Computed values

| compound | symmetry | method | result | experiment |
|---|---|---|---|---|
| Al2TeS2 | I41md, #109 | r²SCAN | density 3.17 g/cm³; energy above competing phases -18 meV/atom; cohesive energy 4.11 eV/atom | - |
| Ag2Cr2O7 | P-1, #2 | r²SCAN | density 4.91 g/cm³; energy above competing phases -18 meV/atom; cohesive energy 4.33 eV/atom | density 4.77 g/cm³ |
| InGeSe3 | R-3 | r2SCAN+rVV10 | density 5.52 g/cm³; energy above competing phases -44 meV/atom; cohesive energy 3.48 eV/atom | - |
| LaCo3SiB | P6/mmm | r²SCAN | density 7.74 g/cm³; energy above competing phases 55 meV/atom; cohesive energy 5.23 eV/atom; states at Fermi level 0.33 per eV per atom | - |
| Ti2ZnGa3 | Cmmm, #65 | r²SCAN | density 6.76 g/cm³; energy above competing phases -4 meV/atom; cohesive energy 3.69 eV/atom; states at Fermi level 0.42 per eV per atom | - |
| SrNiF4 | Cmc21 | r2SCAN+U | density 4.59 g/cm³; energy above competing phases 14 meV/atom | - |
| CuGaSnSe4 | I-4, #82 | r2SCAN+rVV10 | density 5.49 g/cm³; energy above competing phases 12 meV/atom; cohesive energy 3.56 eV/atom | CuGaSnSe4 (tetragonal): density 5.42 g/cm³ (calculated from X-ray cell) |
| FeNi7 | P4/mmm | r²SCAN | density 9.08 g/cm³; energy above competing phases 12 meV/atom; cohesive energy 4.71 eV/atom; states at Fermi level 1.02 per eV per atom | - |
| Cu7Ge | Fm-3m, #225 | r²SCAN | density 9.05 g/cm³; energy above competing phases 11 meV/atom; cohesive energy 3.88 eV/atom; states at Fermi level 0.23 per eV per atom | - |
| cotunnite-type SrH2 | - | r2SCAN+rVV10 | density 3.39 g/cm³; energy above competing phases -594 meV/atom; cohesive energy 2.89 eV/atom | density 3.269 g/cm³ (orthorhombic), cohesive energy 2.69 eV per atom |
| Nb8Mn | I4/mmm, #139 | r²SCAN | density 8.41 g/cm³; energy above competing phases 25 meV/atom; cohesive energy 6.06 eV/atom; states at Fermi level 1.13 per eV per atom | - |
| Ba6N3H2Br | P-3m1, #164 | r²SCAN | density 5.09 g/cm³; energy above competing phases 11 meV/atom; cohesive energy 3.64 eV/atom | - |
| Ca4Se3Cl2 | C2/m, #12 | r2SCAN+rVV10 | density 3.13 g/cm³; energy above competing phases 52 meV/atom; cohesive energy 4.62 eV/atom | - |
| arsenopyrite (FeAsS) | - | r²SCAN | density 6.34 g/cm³; energy above competing phases 5 meV/atom; cohesive energy 3.86 eV/atom | density 6.1 g/cm³ (arsenopyrite, 298 K) |
| gupeiite (Fe3Si) | - | OFR2 | density 7.64 g/cm³; states at Fermi level 0.67 per eV per atom | density 7.24 g/cm³ (X-ray) |
| YAu2 | I4/mmm | r²SCAN | density 12.81 g/cm³; energy above competing phases -68 meV/atom; cohesive energy 4.56 eV/atom; states at Fermi level 0.35 per eV per atom | - |